{"formula": "ordered GaP0.5As0.5", "sg": "P3m1, trigonal", "xc": "DFT-LDA", "volume [Å³/atom]": 20.9}
{"formula": "GaLaPt2Ti", "sg": "I-4m2, tetragonal", "xc": "DFT (r2SCAN)", "volume [Å³/atom]": 20.0}
{"formula": "AgAlGaNi", "sg": "P4mm, tetragonal", "xc": "SevenNet-l3i5 (machine-learned potential)", "volume [Å³/atom]": 14.7}
{"formula": "ordered PbGe0.5Sn0.5", "sg": "Pmm2, orthorhombic", "case": "at a pressure of 4.5 GPa", "xc": "DFT (r2SCAN)", "volume [Å³/atom]": 32.1}
{"formula": "AlAsInP", "sg": "Pmmn, orthorhombic", "xc": "DFT (PBEsol)", "volume [Å³/atom]": 19.4}
{"formula": "LuO4Sc", "sg": "Cm, monoclinic", "xc": "DFT (PBEsol)", "volume [Å³/atom]": 11.2}
{"formula": "GeScZn2", "sg": "P4/mmm, tetragonal", "xc": "r²SCAN+SOC", "volume [Å³/atom]": 16.3}
{"formula": "ordered Sn0.5Ge0.5", "sg": "Pmma, orthorhombic", "case": "at a pressure of 2 GPa", "xc": "DFT (r2SCAN)", "volume [Å³/atom]": 27.9}
{"formula": "CSi7", "sg": "R3m, rhombohedral", "xc": "DFT (r2SCAN)", "volume [Å³/atom]": 17.7}
{"formula": "Al3SbSe2", "sg": "Immm, orthorhombic", "case": "at a pressure of 0.5 GPa", "xc": "MS0", "volume [Å³/atom]": 21.0}
{"formula": "IKO6Sr2", "sg": "R-3, rhombohedral", "case": "-1.5% (11-20) biaxial strain", "xc": "DFT (r2SCAN)", "volume [Å³/atom]": 15.1}
{"formula": "Cu2HfRb2S4", "sg": "C222, orthorhombic", "case": "ε_[001] = +3%, uniaxial", "xc": "HSEsol", "volume [Å³/atom]": 24.1}